Computed values

[RPBE//rev-vdW-DF2] CH2C(CH2)NC(CH3)NCCH2 on δ-Ni2Si(100), Ni-terminated, in the b < a < c axis setting (remark: the same calculation in rev-vdW-DF2 missed its lab check): formation energy referenced to gas-phase CH4, NH3 and H2 = 10.62 eV
[r2SCAN-D4//ωB97X-D3(BJ)] the gas-phase ion-pair formation e⁻ + CF3COOH → CF3CO2⁺ (as loosely held pieces) + H⁻ + e⁻, parent molecule: trifluoroacetic acid (remark: not checked against measurements): thermodynamic threshold (T = 0 K) = 11.49 eV
[HISS] interstitial H in non-crystalline In-Ga oxide of metal ratio In:Ga = 1:1 (remark: a learned potential made the glass; not checked against measurements; in r2SCAN it would probably ionise first at some sites): std. dev. of the lowest single-hop energy barrier over sites, H migration among metal sites, charge state -1 = 0.33 eV
[HISS] oxygen vacancy near the a-Al2O3/a-InGaZn4O7 interface, 0.2 Å into the amorphous InGaZn4O7 from interface 2, total charge +1, reaction: H in the O vacancy → the vacancy + H on a nearby anion (remark: one path at one site in one model; may include a change elsewhere in the stack; not checked against measurements): activation barrier in the forward direction = 1.81 eV
[transition-state theory on rev-vdW-DF2//r2SCAN+rVV10] fluorinated wurtzite ZnO (10-10) surface with an F coverage of 11.9 nm⁻², ligand transfer F* + SiCl3(CH3) → Cl* + SiFCl2(CH3), which hands Cl to a top Zn atom (originally bonded to 4 F and 1 O), surface area of 1.34 nm² per cell (remark: r2SCAN+rVV10 missed its lab check on barriers; the surface is metastable, as it has a lower form): log10 of the rate per empty site in s⁻¹ for gas-phase reactant at 1 Torr crossing the barrier at 150 °C = -2.5, log10 of the rate per empty site in s⁻¹ for gas-phase reactant at 1 Torr crossing the barrier at 250 °C = -1.9, log10 of the rate per empty site in s⁻¹ for gas-phase reactant at 1 Torr crossing the barrier at 350 °C = -1.5, log10 of the first-order rate constant in s⁻¹ for reaction of the adsorbed reactant at 150 °C = 4.5, log10 of the first-order rate constant in s⁻¹ for reaction of the adsorbed reactant at 250 °C = 5.9, log10 of the first-order rate constant in s⁻¹ for reaction of the adsorbed reactant at 350 °C = 6.8
[HSE06 (partly with r2SCAN force constants) + Boltzmann transport (3- and 4-phonon scattering)] zinc-blende ZnSe (F-43m) (remark: only informally compared with measurements): isotopically pure lattice thermal conductivity at 300 K = 18.6 W/(m·K)
[PBEsol] Ga-doped layered hexagonal Al0.67Sc0.33N (16.7% of cation sites, layers held flat), film constrained in plane to the (0001) net of the wurtzite phase, equibiaxial strain -2%, alloy modeled by one Al24Sc16Ga8N48 SQS (remark: not checked against measurements): energy relative to the wurtzite film = 371.9 meV per formula unit
[RPBE] ZrAl3 (Pm-3m), V_Al-V_Zr divacancy (remark: the same calculation in r2SCAN missed its lab check on diffusion in compounds): E_f,eff (300 °C, stoichiometric composition) = 1.16 eV
[scalar-relativistic LDA] isolated neutral Se–Xe atom pair, state: lowest found, energy reference: free atoms (remark: not checked against measurements): interaction potential at an internuclear distance of 0.7 Å = 901.6 eV, interaction potential at an internuclear distance of 0.8 Å = 548.0 eV, interaction potential at an internuclear distance of 0.9 Å = 341.9 eV, interaction potential at an internuclear distance of 1 Å = 221.9 eV, interaction potential at an internuclear distance of 1.1 Å = 148.5 eV, interaction potential at an internuclear distance of 1.2 Å = 101.0 eV
[r2SCAN] coherent interface of Al(111) with Ti-terminated TiN(111), lattices matched 1:1 by surface cells, in-plane rotation 0°, TiN lattice strained to fit by -5.6% and -5.6% (remark: an idealized interface; the partner is strained, as a thick film wouldn't be): lowest formation energy of an interfacial Al vacancy (against bulk Al) = 0.65 eV, lowest formation energy of an interfacial Al interstitial (against bulk Al) = 3.43 eV
[ωB97M-V with measured sublimation enthalpies] reaction Ru(CH3)Cp(CO)2(g) + chd(g) → Ru(s) + C6H6(g) + CpH(g) + 2 CO(g) + CH4(g), chd: 1,3-cyclohexadiene (remark: this method missed its lab check): ΔH_r at 298 K = -0.33 eV
[HSE06 on r2SCAN geometries] amorphous InGaZnO4 of low density (4.75 g/cm³), O atom (bonded to 1 In and 2 Ga; 3.58 Å from the defect) at an O vacancy (charge +2; the missing O was bonded to 1 In and 2 Zn; nearest metals In at 2.3 Å, Zn at 2.5 Å, Zn at 2.8 Å, Ga at 3.2 Å and Ga at 3.4 Å) (remark: such values missed their lab check; a learned potential made the glass): ¹⁷O quadrupole coupling C_Q (eQV_zz/h) = 4.42 MHz